## diamond cubic Si (Fd-3m), complex of a substitutional Zn atom and a substitutional Te atom, charge +1, spin 1/2, about Cs symmetry, nucleus: Si with 4 Si at 2.35 to 2.36 Å, 3.78 Å from the atom with the most spin, mean of 2 alike
r2SCAN on HSE06 geometries results
remark: probably depends on the cell's size; the isotropic part lacks core polarization
²⁹Si Fermi contact term: -4.51 MHz
anisotropic HF interaction constant b for ²⁹Si (defined by A∥ = a + 2b): -2.12 MHz

## 4H-SiC, Ca-on-Si substitution, 4H polytype, charge 0, spin 1, on the quasi-cubic site of Si, about Cs symmetry, nucleus: Si with 4 C at 1.87 to 1.89 Å, 4.49 Å from the atom with the most spin, mean of 2 alike
r2SCAN on HSE06 geometries results
remark: the isotropic part lacks core polarization
²⁹Si Fermi contact term: -5.11 MHz
anisotropic HF interaction constant b for ²⁹Si (defined by A∥ = a + 2b): -1.05 MHz